DFT results

Task: estimate the rev-vdW-DF2 result for CHCHCHCHCHO on Ni(111).
Answer: shortest bond from adsorbate C to surface Ni 1.93 Å, shortest bond from adsorbate O to surface Ni 2.01 Å, longest C-C bond length within the adsorbate 1.47 Å and C-O bond length within the adsorbate 1.34 Å

Task: estimate the rev-vdW-DF2 result for Cp adsorbed on Al/Ni-terminated NiAl(110).
Answer: shortest bond from adsorbate C to surface Ni 2.16 Å, shortest bond from adsorbate C to surface Al 2.15 Å and longest C-C bond length within the adsorbate 1.48 Å

Task: estimate the rev-vdW-DF2 result for CH₃N(CH₃)CH₂C(CH₂)O* on the Ni-terminated δ-Ni₂Si(100) surface (axes b < a < c).
Answer: shortest bond from adsorbate C to surface Ni 2.04 Å, shortest bond from adsorbate O to surface Si 1.73 Å, shortest bond from adsorbate N to surface Ni 2.03 Å, longest C-C bond length within the adsorbate 1.53 Å, C-O bond length within the adsorbate 1.41 Å and longest C-N bond length within the adsorbate 1.50 Å